Calculated properties

Ge(111) with every top Ge atom bearing a single H, etch step (*Ge)GeH2F + H(g) → *Ge• + GeH3F(g) (H• breaking the last Ge-Ge back bond), 1.25 nm² surface cell / transition-state theory on HSE06-D3(BJ)//r2SCAN+rVV10 (remark: this method missed its lab check on barriers; semilocal DFT tends to lower or remove radicals' barriers) / log10 of the rate in s⁻¹ at which a free site reacts over the barrier with the gas at 1 Torr, 25 °C: 1.9 / log10 of the rate in s⁻¹ at which a free site reacts over the barrier with the gas at 1 Torr, 250 °C: 3.4 / log10 of the rate in s⁻¹ at which a free site reacts over the barrier with the gas at 1 Torr, 600 °C: 4.1
bare amorphous Al2O3, etch step CHF3(g) → CF2 (near the surface, with no covalent bond to it) + F (on 1 Al) + H (on 1 O) (CHF3 breaking its C-F bond), 1.11 nm² cell / transition-state theory on r2SCAN+rVV10 (remark: not checked against measurements; one patch of a glass that a learned potential made; other bonds change too) / log base 10 of the number of barrier crossings per second per open site from the gas at 25 °C and 1 Torr: 4.5 / log base 10 of the number of barrier crossings per second per open site from the gas at 250 °C and 1 Torr: 3.4 / log base 10 of the number of barrier crossings per second per open site from the gas at 600 °C and 1 Torr: 3.0 / log10 of the elementary-step rate constant in s⁻¹ from the adsorbed state at T = 25 °C: 5.5 / log10 of the elementary-step rate constant in s⁻¹ from the adsorbed state at T = 250 °C: 8.6 / log10 of the elementary-step rate constant in s⁻¹ from the adsorbed state at T = 600 °C: 10.4
otherwise H-covered 3C-SiC(001)-2×1, reaction H(g) + SiH2Cl* → SiH2* + HCl(g) (abstraction by a radical) at a surface Si atom, neighbouring Si atom carrying H, lateral cell area 1.52 nm² / transition-state theory on HSE06-D3(BJ)//r2SCAN+rVV10 (remark: r2SCAN+rVV10 missed its lab check on barriers) / decadic logarithm of the rate per available site in 1/s, from the gas phase over the barrier, at 1 Torr and 1100 °C: 3.9 / decadic logarithm of the rate per available site in 1/s, from the gas phase over the barrier, at 1 Torr and 1350 °C: 4.2 / decadic logarithm of the rate per available site in 1/s, from the gas phase over the barrier, at 1 Torr and 1600 °C: 4.4
bare anatase TiO2(101), reaction Si2Cl6 → SiCl3* + SiCl3* (dissociative adsorption; SiCl3 = trichlorosilyl), 1.16 nm² cell / transition-state theory on HSE06-D3(BJ)//r2SCAN+rVV10 (remark: r2SCAN+rVV10 missed its lab check on barriers) / decadic logarithm of the rate of passage over the barrier (s⁻¹ per empty site) starting from gas at 1 Torr and 200 °C: -2.7 / decadic logarithm of the rate of passage over the barrier (s⁻¹ per empty site) starting from gas at 1 Torr and 300 °C: -2.3 / decadic logarithm of the rate of passage over the barrier (s⁻¹ per empty site) starting from gas at 1 Torr and 400 °C: -2.0 / log10 surface reaction rate constant (s⁻¹, from the adsorbed state, 100 °C): -4.0 / log10 surface reaction rate constant (s⁻¹, from the adsorbed state, 200 °C): -0.4 / log10 surface reaction rate constant (s⁻¹, from the adsorbed state, 300 °C): 1.9
chlorine-passivated Si(100)-2×1 surface with one chlorine atom on each dimer atom, etch step (*Si)2(*SiCl)SiCl + ClF(g) → (*Si)2SiClF + *SiCl2 (ClF breaking the Si-Si dimer bond), 1.18 nm² surface cell / transition-state theory on rev-vdW-DF2//r2SCAN+rVV10 (remark: r2SCAN+rVV10 missed its lab check on barriers; a lower path may exist; for an etchant aimed at that atom, though a free one may go elsewhere) / log base 10 of the number of barrier crossings per second per open site from the gas at 25 °C and 1 Torr: -3.3 / log base 10 of the number of barrier crossings per second per open site from the gas at 250 °C and 1 Torr: -0.9 / log base 10 of the number of barrier crossings per second per open site from the gas at 600 °C and 1 Torr: 0.6 / log10 of the elementary-step rate constant in s⁻¹ from the adsorbed state at T = 25 °C: 3.4 / log10 of the elementary-step rate constant in s⁻¹ from the adsorbed state at T = 250 °C: 7.1
α-quartz SiO2(0001) with a geminal silanol density of 9.7 nm⁻², etch step (*O)SiF3 + H(g) → *O• + SiHF3(g) (H• breaking the last Si-O back bond, from the Si side; once the site has reacted with 1 HF), 1.44 nm² surface cell / transition-state theory on HSE06-D3(BJ)//r2SCAN+rVV10 with a CCSD(T) cluster correction (remark: this method missed its lab check on barriers; a lower path may exist; semilocal DFT tends to lower or remove radicals' barriers; the products lie above the transition state) / log base 10 of the number of barrier crossings per second per open site from the gas at 25 °C and 1 Torr: -31.7 / log base 10 of the number of barrier crossings per second per open site from the gas at 250 °C and 1 Torr: -15.9 / log base 10 of the number of barrier crossings per second per open site from the gas at 600 °C and 1 Torr: -7.6
bare monoclinic WO3(001), reaction AlMe3 → AlMe2* + Me* (dissociative adsorption), 1.08 nm² cell / transition-state theory on rev-vdW-DF2//r2SCAN+rVV10 (remark: r2SCAN+rVV10 missed its lab check on barriers) / decadic logarithm of the rate per available site in 1/s, from the gas phase over the barrier, at 1 Torr and 200 °C: 1.3 / decadic logarithm of the rate per available site in 1/s, from the gas phase over the barrier, at 1 Torr and 300 °C: 0.8 / decadic logarithm of the rate per available site in 1/s, from the gas phase over the barrier, at 1 Torr and 400 °C: 0.5
chlorine-passivated Si0.5Ge0.5(100)-2×1 surface with a single Cl bonded to every dimer atom, etch step (*Ge)GeCl3 + HCl(g) → *GeH + GeCl4(g) (HCl breaking the last Ge-Ge back bond; once the site has reacted with 2 Cl2), cleaving the 2.57 Å bond of the Ge initially bound to Cl (2.17, 2.17, 2.18 Å) and a second Ge (2.57 Å), 1.22 nm² slab cell / transition-state theory on r2SCAN+rVV10 (remark: this method missed its lab check on barriers; includes the strain of a crowded layer; one random arrangement of the alloy) / log base 10 of the number of barrier crossings per second per open site from the gas at 25 °C and 1 Torr: -2.9 / log base 10 of the number of barrier crossings per second per open site from the gas at 250 °C and 1 Torr: 0.1 / log base 10 of the number of barrier crossings per second per open site from the gas at 600 °C and 1 Torr: 1.8 / log10 of the elementary-step rate constant in s⁻¹ from the adsorbed state at T = 25 °C: 2.5 / log10 of the elementary-step rate constant in s⁻¹ from the adsorbed state at T = 250 °C: 6.7
F-covered monoclinic ZrO2(-111), 18.0 F atoms/nm², ligand transfer F* + SiCl(CH3)3 → Cl* + SiF(CH3)3, which hands Cl to a top Zr atom (originally bonded to 5 F and 3 O), 1.33 nm² surface cell / transition-state theory on RPBE//r2SCAN+rVV10 (remark: r2SCAN+rVV10 missed its lab check on barriers; a lower path may exist; the starting site has a lower form; the surface is metastable, as it has a lower form) / log10 of the rate in s⁻¹ at which a free site reacts over the barrier with the gas at 1 Torr, 150 °C: -20.8 / log10 of the rate in s⁻¹ at which a free site reacts over the barrier with the gas at 1 Torr, 250 °C: -16.9 / log10 of the rate in s⁻¹ at which a free site reacts over the barrier with the gas at 1 Torr, 350 °C: -14.1
GaF3(01-12) at its fivefold site, ligand transfer F* + SiHCl(CH3)2 → H* + SiFCl(CH3)2, which hands H to a top Ga atom (originally bonded to 5 F), 2.01 nm² cell / transition-state theory on rev-vdW-DF2//r2SCAN+rVV10 (remark: r2SCAN+rVV10 missed its lab check on barriers; a lower path may exist) / log10 of the rate in s⁻¹ at which a free site reacts over the barrier with the gas at 1 Torr, 150 °C: 0.4 / log10 of the rate in s⁻¹ at which a free site reacts over the barrier with the gas at 1 Torr, 250 °C: 0.2 / log10 of the rate in s⁻¹ at which a free site reacts over the barrier with the gas at 1 Torr, 350 °C: 0.1 / log10 k_ads→TS (s⁻¹) at 150 °C, adsorbed state as reactant: 1.5 / log10 k_ads→TS (s⁻¹) at 250 °C, adsorbed state as reactant: 3.5 / log10 k_ads→TS (s⁻¹) at 350 °C, adsorbed state as reactant: 4.8
Si3N4 (amorphous, surface F: 4.3 nm⁻², surface NH: 4.3 nm⁻²), etch step (*N)SiF3 + CH3F(g) → *N(CH3) + SiF4(g) (CH3F breaking the last Si-N back bond; once the site has reacted with 2 HF), scission of the 1.67 Å bond at the Si with starting bonds Si-F 1.57, 1.58, 1.58 Å and Si-N 1.67 Å, in-plane cell area 1.16 nm² / transition-state theory on r2SCAN+rVV10 (remark: this method missed its lab check on barriers; its edge-sharing tetrahedra may be unusually reactive; one patch of a glass that a learned potential made; one site of one small amorphous model; the surface is metastable, as it has a lower form) / log base 10 of the number of barrier crossings per second per open site from the gas at 25 °C and 1 Torr: -36.5 / log base 10 of the number of barrier crossings per second per open site from the gas at 250 °C and 1 Torr: -20.3 / log base 10 of the number of barrier crossings per second per open site from the gas at 600 °C and 1 Torr: -11.5 / log10 of the elementary-step rate constant in s⁻¹ from the adsorbed state at T = 25 °C: -33.5 / log10 of the elementary-step rate constant in s⁻¹ from the adsorbed state at T = 250 °C: -14.6 / log10 of the elementary-step rate constant in s⁻¹ from the adsorbed state at T = 600 °C: -4.5
H-passivated GaP(001) with a 2×2 reconstruction, reaction Ga(CH3)3(g) + H* → Ga(CH3)2* + CH4(g) (exchange with a surface group; the molecule's C atom bonds to the surface group's H atom, and the rest of the molecule stays on the surface) at a surface P atom, one H adsorbed on each dimer, 1.18 nm² slab cell / transition-state theory on ωB97M-V//r2SCAN+rVV10 (remark: not checked against measurements) / decadic logarithm of the rate per available site in 1/s, from the gas phase over the barrier, at 1 Torr and 400 °C: -2.8 / decadic logarithm of the rate per available site in 1/s, from the gas phase over the barrier, at 1 Torr and 550 °C: -2.3 / decadic logarithm of the rate per available site in 1/s, from the gas phase over the barrier, at 1 Torr and 700 °C: -1.9 / log10 k_ads→TS (k in s⁻¹) at 400 °C: 3.6 / log10 k_ads→TS (k in s⁻¹) at 550 °C: 5.2 / log10 k_ads→TS (k in s⁻¹) at 700 °C: 6.3